Calculated properties

crystal	symmetry	method	result	experimental value
KAuSn	I4/mmm	r²SCAN	density 6.51 g/cm³; energy relative to competing phases 31 meV per atom; E_coh 2.86 eV atom⁻¹; Fermi-level density of states 0.19 per eV per atom	-
wurtzite-stannite Cu2MgSiS4	-	r2SCAN+U	density 3.39 g/cm³	density 3.392 g/cm³ (orthorhombic, from X-ray cell)
AgPtO2	P2/m, monoclinic	r²SCAN	density 10.24 g/cm³; energy relative to competing phases 22 meV per atom; E_coh 4.00 eV atom⁻¹	-
BeGeP2	I-42d	r2SCAN+rVV10	density 3.44 g/cm³; energy relative to competing phases -41 meV per atom; E_coh 4.10 eV atom⁻¹	-
CaNi3Al2	P6/mmm	r²SCAN	density 5.02 g/cm³; energy relative to competing phases 22 meV per atom; E_coh 4.34 eV atom⁻¹; Fermi-level density of states 0.29 per eV per atom	-
MgHg2CdS4	I-42m, tetragonal	r²SCAN	density 5.54 g/cm³; energy relative to competing phases 29 meV per atom; E_coh 2.65 eV atom⁻¹	-
MgPtGa4	I4/mcm, tetragonal	r2SCAN+rVV10	density 7.93 g/cm³; energy relative to competing phases 50 meV per atom; E_coh 3.71 eV atom⁻¹; Fermi-level density of states 0.28 per eV per atom	-
ZnIn4P4S	R3m, rhombohedral	r2SCAN+rVV10	density 4.63 g/cm³; energy relative to competing phases 38 meV per atom; E_coh 3.39 eV atom⁻¹	-
Pm2Se5	Cmcm	r2SCAN+rVV10	density 6.73 g/cm³; energy relative to competing phases 31 meV per atom; Fermi-level density of states 0.15 per eV per atom	-
Rb2NaTmCl6	Fm-3m, cubic	r2SCAN+rVV10	density 3.35 g/cm³; energy relative to competing phases 10 meV per atom	-
RbCd4As3	R-3m, rhombohedral	r²SCAN	density 5.77 g/cm³; energy relative to competing phases -12 meV per atom; E_coh 2.06 eV atom⁻¹; Fermi-level density of states 0.01 per eV per atom	-
Ti3Pd4	R-3, rhombohedral	r²SCAN	density 8.69 g/cm³; energy relative to competing phases 42 meV per atom; E_coh 4.91 eV atom⁻¹; Fermi-level density of states 0.80 per eV per atom	-
Nd3Bi2Se	P-3m1	r2SCAN+rVV10	density 8.23 g/cm³; energy relative to competing phases 15 meV per atom; Fermi-level density of states 0.30 per eV per atom	-
Pd3Se2	R32, rhombohedral	r2SCAN+rVV10	density 8.52 g/cm³; energy relative to competing phases 26 meV per atom; E_coh 4.05 eV atom⁻¹; Fermi-level density of states 0.37 per eV per atom	-
CaMg2F6	P-31m	r²SCAN	density 3.00 g/cm³; energy relative to competing phases 25 meV per atom; E_coh 5.14 eV atom⁻¹	-
NbV2C	C2/m, monoclinic	r²SCAN	density 6.74 g/cm³; energy relative to competing phases 56 meV per atom; E_coh 6.24 eV atom⁻¹; Fermi-level density of states 0.62 per eV per atom	-
SiSe	Cmc2_1, orthorhombic	vdW-DF-cx	density 3.73 g/cm³; energy relative to competing phases 39 meV per atom	-
clinopyroxene MgGeO3	C2/c	r²SCAN	density 4.43 g/cm³; energy relative to competing phases -8 meV per atom; E_coh 5.17 eV atom⁻¹	MgGeO3 (ilmenite, R-3): density 4.97 g/cm³
VB3	C2/m, monoclinic	r²SCAN	density 4.49 g/cm³; energy relative to competing phases 35 meV per atom; E_coh 6.36 eV atom⁻¹; Fermi-level density of states 0.18 per eV per atom	-
Gd3CuO6	P-1, triclinic	r²SCAN	density 7.85 g/cm³; energy relative to competing phases 14 meV per atom; E_coh 6.27 eV atom⁻¹	-
LuWO4	P2/c	r2SCAN+U	density 9.93 g/cm³; energy relative to competing phases 9 meV per atom	-
MnCoAs	Pnma, orthorhombic	r²SCAN	density 7.87 g/cm³; energy relative to competing phases 37 meV per atom; E_coh 3.90 eV atom⁻¹; Fermi-level density of states 0.25 per eV per atom	-
Ag2SiO3	P2_12_12_1, orthorhombic	PBEsol	density 6.13 g/cm³; energy relative to competing phases 54 meV per atom	density 6070 kg/m³, or 6.07 g/cm³ (orthorhombic)
Sr2ZnGe2O7 melilite	-	r²SCAN	density 4.67 g/cm³; energy relative to competing phases -19 meV per atom; E_coh 5.12 eV atom⁻¹	-